{"formula": "K2Ag2TiS4", "sg": "P1", "xc": "GGA-PBEsol", "onset of strong absorption (10 per μm) [eV]": 1.957, "reflectance at 589 nm [%]": 25.45, "refractive index at 589 nm": 2.891, "extinction coefficient at 589 nm": 0.611, "refractive index at 193 nm": 1.884, "extinction coefficient at 193 nm": 1.286}
{"formula": "NbTeSeI2", "sg": "C2/m", "xc": "HSE06+D3", "calculated band gap [eV]": 1.4}
{"formula": "Pt4NiPd3Au4Ga4", "sg": "I4mm", "xc": "GGA-PBEsol", "calculated band gap [eV]": 0.0}
{"formula": "cerium nickel boride CeNi4B", "sg": "P6/mmm", "case": "neutral vacancy on the nickel sublattice (6-fold site), 36 atoms/cell", "xc": "HISS", "density of states within about 0.4 eV of the Fermi level [states/eV per atom]": 0.521}